* Ta5WC6 in C2/m, Ge substituting for C (next to 4 Ta and 2 W), 1 in 18: HSE06 hybrid DFT (remark: doubtful: it includes the strain energy of another functional's geometry) energy of substitution 3.9 eV
* ZrTa5Al2C4 (zirconium tantalum aluminum carbide) in P-3m1, trigonal, point defect Nb_Ta (site 3 of 3), 1 out of 20: r2SCAN+SOC (remark: doubtful: it includes the strain energy of another functional's geometry) energy of substitution 0.1 eV
* Hf2Zr2VS10 in C2/m, Ti substituting for Zr, 1 in 4: rVV10 energy of substitution 0.7 eV
* Zr3SSe5 in P3m1, trigonal, point defect Nb_Zr (site 1 of 3), 1 out of 12: optB88-vdW (remark: doubtful: it includes the strain energy of another functional's geometry) energy of substitution 2.3 eV
* ordered In0.375Ga0.25Al0.375P in Cm, monoclinic, point defect Cd_In (site 2 of 3), 1 out of 6: HSE06 hybrid DFT (remark: doubtful: it includes the strain energy of another functional's geometry) energy of substitution 1.4 eV
* ordered In0.875Al0.125Sb in P1, triclinic, point defect Mg_In (site 7 of 7), 1 out of 14: r2SCAN meta-GGA (remark: doubtful) energy of substitution 0.0 eV
* Ga7P2As5 in I-4m2, Te substituting for As (site 3 of 3), 1 in 10: PET-MAD-S 1.6 (machine-learned potential) energy of substitution 0.6 eV
* HCuOF in P21/c, monoclinic, point defect Zn_Cu, 1 out of 8: SevenNet-0 (machine-learned potential) energy of substitution -2.1 eV
* InCoF6 (indium cobalt fluoride) in R-3, rhombohedral, point defect Pb_In, 1 out of 4: DFT (PBEsol) energy of substitution 1.7 eV
* dinickel germanide in P63/mmc, hexagonal, point defect Ga_Ge, 1 out of 12: DFT (PBEsol) energy of substitution -0.2 eV
* Pd5Al3 in Pbam, Pt substituting for Pd (next to 5 Al and 7 Pd), 1 in 20: rMS-RPBEl (remark: doubtful: it includes the strain energy of another functional's geometry) energy of substitution -0.1 eV
* La2Rh4AgAs3 (lanthanum rhodium silver arsenide) in C222, orthorhombic, point defect Pd_Rh (site 2 of 3), 1 out of 12: HSE06 hybrid DFT energy of substitution 0.5 eV
* ordered Mg0.2Zn0.8 in C2/m, monoclinic, point defect Ga_Zn (site 1 of 2), 1 out of 24: r2SCAN meta-GGA energy of substitution -0.1 eV
* Ti3C2O in C2/m, monoclinic, point defect Mo_Ti (site 1 of 2), 1 out of 18: r2SCAN meta-GGA energy of substitution 2.2 eV
* tellurium trioxide in P6322, hexagonal, point defect Nb_Te, 1 out of 12: r2SCAN+D3(BJ)-ATM energy of substitution -5.1 eV
* Nb2Cr3Fe in R-3m, Sc substituting for Nb, 1 in 8: r2SCAN meta-GGA energy of substitution 0.4 eV
* Cr23C6 in Fm-3m, V substituting for Cr (12-fold site), 1 in 23: MS0 energy of substitution -0.7 eV
* Na2TlInS4 in P2/m, Se substituting for S (next to 2 In, 3 Na and 1 Tl), 1 in 16: vdW-DF-cx (remark: doubtful: it includes the strain energy of another functional's geometry) energy of substitution 0.4 eV
* PbSe2 in Pa-3, Cl substituting for Se, 1 in 16: SCAN+rVV10 (remark: doubtful: it includes the strain energy of another functional's geometry) energy of substitution -1.0 eV
* CaIrP (calcium iridium phosphide) in P213, cubic, point defect Co_Ir, 1 out of 8: DFT (PBEsol) energy of substitution 0.5 eV
* ordered In0.5Al0.5P0.5Sb0.5 in R3m, rhombohedral, point defect Ge_In (next to 4 Sb), 1 out of 8: HSE06 hybrid DFT (remark: doubtful: it includes the strain energy of another functional's geometry) energy of substitution 0.9 eV
* 4H-silicon carbide, point defect W_Si (site 1 of 2), 1 out of 16: DFT-LDA (remark: doubtful: it includes the strain energy of another functional's geometry) energy of substitution 4.7 eV
* Pt-Zn-In compound Pt9ZnIn2 in P4/mmm, tetragonal, point defect Ga_In, 1 out of 4: HSE06 hybrid DFT energy of substitution -0.2 eV
* YFe2GeP in I4mm, tetragonal, point defect As_P, 1 out of 5: DFT-LDA (remark: doubtful: it includes the strain energy of another functional's geometry) energy of substitution 1.1 eV